Q: What does r²SCAN+rVV10 give for a wurtzite-type Al₀.₇₅Y₀.₂₅N(0001) capacitor with Si-terminated CoSi₂(111) electrodes at zero bias (8 cation planes thick, ordered alloy with zigzag chains of the rarer cation, fluorite-type CoSi2 strained to fit the film, abrupt single-domain model, at the interface that the polarization points toward) (remark: not checked against measurements; an electrode reconstructed)?
A: The Al(film)–Si(electrode) contacts per unit interface area is 8.1 per nm², the length of the shortest contact between aluminum in the film and silicon in the electrode is 2.54 Å, the mean contact distance between the film's aluminum and the electrode's silicon atoms is 2.65 Å, the Al(film)–Co(electrode) contacts per unit interface area is 2.7 per nm², the length of the shortest contact between aluminum in the film and cobalt in the electrode is 2.85 Å and the mean contact distance between the film's aluminum and the electrode's cobalt atoms is 2.85 Å.